DFT results

Calculations on LaPd4ThS8 (lanthanum palladium thorium sulfide) in I-4, #82 with r2SCAN+rVV10 yield a density of 6.19 g/cm³, an energy above competing phases of 84 meV/atom, a cohesive energy of 4.94 eV/atom and a states at Fermi level of 0.84 per eV per atom.
With r2SCAN+rVV10, we obtain for Ga4BiAs3 (gallium bismuth arsenide) in P-43m, #215 a density of 6.02 g/cm³, an energy above competing phases of 57 meV/atom, a cohesive energy of 3.26 eV/atom and a states at Fermi level of 0.00 per eV per atom.
Calculations on Al5O6(AsO4) in P-1, #2 with r2SCAN meta-GGA yield a density of 3.97 g/cm³, an energy above competing phases of 33 meV/atom and a cohesive energy of 5.93 eV/atom.
With r2SCAN+U, we obtain for O3-type potassium chromite a density of 4.25 g/cm³ and an energy above competing phases of -66 meV/atom.
With r2SCAN+rVV10, we obtain for Pd8GeTe in P-4 a density of 10.89 g/cm³, an energy above competing phases of 60 meV/atom, a cohesive energy of 4.46 eV/atom and a states at Fermi level of 0.50 per eV per atom.
Experiment gives Ni2ZrSn (Fm-3m) a density of 8.82 g/cm³ (MnCu2Al type (Heusler), X-ray density, X-ray powder diffraction). Calculations on L21 Ni2ZrSn with r2SCAN meta-GGA yield a density of 8.85 g/cm³, an energy above competing phases of 76 meV/atom, a cohesive energy of 5.06 eV/atom and a states at Fermi level of 0.51 per eV per atom.
With r2SCAN meta-GGA, we obtain for CaBi2O6 (calcium bismuth oxide) in Pnma, #62 a density of 7.38 g/cm³, an energy above competing phases of 16 meV/atom and a cohesive energy of 4.12 eV/atom.
Calculations on cubic Laves phase YRh2 with r2SCAN meta-GGA yield a density of 9.29 g/cm³, an energy above competing phases of -84 meV/atom, a cohesive energy of 5.77 eV/atom and a states at Fermi level of 0.48 per eV per atom.
Calculations on RbSbO2 in C2/c, #15 with r2SCAN meta-GGA yield a density of 4.71 g/cm³, an energy above competing phases of -37 meV/atom and a cohesive energy of 3.88 eV/atom.
Calculations on Pd2Nb5Mo2N6 (palladium niobium molybdenum nitride) in R3m, #160 with r2SCAN+rVV10 yield a density of 9.10 g/cm³, an energy above competing phases of 26 meV/atom, a cohesive energy of 6.59 eV/atom and a states at Fermi level of 0.23 per eV per atom.
Calculations on Li4CaMo3O12 (lithium calcium molybdenum oxide) in P2/c, #13 with r2SCAN meta-GGA yield a density of 4.22 g/cm³, an energy above competing phases of 56 meV/atom and a cohesive energy of 5.36 eV/atom.
Calculations on BaSnN2 in R-3m with r2SCAN meta-GGA yield a density of 7.41 g/cm³, an energy above competing phases of 322 meV/atom and a cohesive energy of 3.92 eV/atom.
Calculations on the Rb-Na-In-Bi compound Rb2NaInBi2 in Ibam, #72 with r2SCAN+rVV10 yield a density of 5.31 g/cm³, an energy above competing phases of -62 meV/atom and a cohesive energy of 2.28 eV/atom.
Experimentally, MgGeP2 (sphalerite, F-43m) has a density of 2.92 g/cm³ (298 K, X-ray). With r2SCAN meta-GGA, we obtain for chalcopyrite magnesium germanium diphosphide a density of 2.99 g/cm³, an energy above competing phases of 4 meV/atom and a cohesive energy of 3.49 eV/atom.
Calculations on Zr2AlSi2 (zirconium aluminum silicide) in P4/mbm, #127 with r2SCAN meta-GGA yield a density of 5.13 g/cm³, an energy above competing phases of 107 meV/atom, a cohesive energy of 5.55 eV/atom and a states at Fermi level of 0.75 per eV per atom.
Calculations on Cu5CdV2O12 (copper cadmium vanadium oxide) in Pn-3, #201 with r2SCAN meta-GGA yield a density of 6.26 g/cm³, an energy above competing phases of 99 meV/atom, a cohesive energy of 4.53 eV/atom and a states at Fermi level of 0.24 per eV per atom.
In experiments on HfGeTe (P4/nmm), the density is 9.88 g/cm³ (tetragonal, X-ray density). Calculations on HfGeTe in P4/nmm, #129 with r2SCAN meta-GGA yield a density of 8.86 g/cm³, an energy above competing phases of -25 meV/atom, a cohesive energy of 4.96 eV/atom and a states at Fermi level of 0.20 per eV per atom.
With r2SCAN meta-GGA, we obtain for RbNaPbTiO4 in R3, #146 a density of 4.71 g/cm³ and a cohesive energy of 4.85 eV/atom.
Calculations on Ba2Sr6Hf2Sn2O14SeS in C2 with r2SCAN meta-GGA yield a density of 6.16 g/cm³, an energy above competing phases of 34 meV/atom and a cohesive energy of 5.77 eV/atom.
Calculations on Ta8N9 (tantalum nitride) in P6_3/mcm, #193 with r2SCAN meta-GGA yield a density of 14.10 g/cm³, an energy above competing phases of 8 meV/atom, a cohesive energy of 7.61 eV/atom and a states at Fermi level of 0.20 per eV per atom.
As measured, SnF2 (C2/c) has a cohesive energy of 3.81 eV per atom (heats of formation). As measured, SnF2 (monoclinic, C2/c) has a density of 4.87 g/cm³ (single crystal). Calculations on tin difluoride in I4mm, #107 with r2SCAN meta-GGA yield a density of 4.59 g/cm³ and a cohesive energy of 3.97 eV/atom.
Calculations on Ba19Se21 (barium selenide) in C2/m, #12 with r2SCAN+rVV10 yield a density of 4.96 g/cm³, an energy above competing phases of 22 meV/atom and a cohesive energy of 4.74 eV/atom.
With r2SCAN+rVV10, we obtain for CrV2W3O17 (chromium vanadium tungsten oxide) in P1, #1 a density of 5.54 g/cm³ and a cohesive energy of 6.04 eV/atom.
With r2SCAN meta-GGA, we obtain for the Pd-Cd compound Pd5Cd in C2/m, #12 a density of 11.45 g/cm³, an energy above competing phases of 27 meV/atom, a cohesive energy of 3.77 eV/atom and a states at Fermi level of 1.07 per eV per atom.
Calculations on IrIn15Sb16 (iridium indium antimonide) in I-4m2, #119 with r2SCAN+rVV10 yield a density of 5.89 g/cm³, an energy above competing phases of 74 meV/atom, a cohesive energy of 3.02 eV/atom and a states at Fermi level of 0.15 per eV per atom.
With r2SCAN meta-GGA, we obtain for TlBi7V8O32 (thallium bismuth vanadium oxide) in P2, #3 a density of 6.80 g/cm³, an energy above competing phases of 17 meV/atom and a cohesive energy of 5.11 eV/atom.
Calculations on Pb3Ta4O13 (lead tantalum oxide) in R3m, #160 with r2SCAN meta-GGA yield a density of 8.71 g/cm³, an energy above competing phases of 12 meV/atom and a cohesive energy of 6.50 eV/atom.
In the lab, V2O5 (Pmmn) shows a density of 3.35 g/cm³ (298 K) and a cohesive energy of 5.68 eV per atom (atomization enthalpy at 298 K, from measured heats, thermochemical cycle). Calculations on ζ-vanadia with r2SCAN meta-GGA yield a density of 3.46 g/cm³, an energy above competing phases of 35 meV/atom and a cohesive energy of 5.81 eV/atom.
Calculations on NaLi2SF in P3m1 with r2SCAN+rVV10 yield a density of 2.01 g/cm³, an energy above competing phases of 220 meV/atom and a cohesive energy of 3.57 eV/atom.
Calculations on Ni6PtO8 (nickel platinum oxide) in Fm-3m, #225 with r2SCAN+U yield a density of 7.51 g/cm³.
As measured, BaCN2 (orthorhombic, Pn21a or Pnma) has a density of 3.11 g/cm³ (single crystal, X-ray density, X-ray diffraction). With r2SCAN+rVV10, we obtain for barium carbodiimide in Pa-3, #205 a density of 3.97 g/cm³, an energy above competing phases of 24 meV/atom and a cohesive energy of 5.85 eV/atom.
With r2SCAN meta-GGA, we obtain for Ge2O3(TeO3) in P31m a density of 6.13 g/cm³, an energy above competing phases of 113 meV/atom and a cohesive energy of 4.47 eV/atom.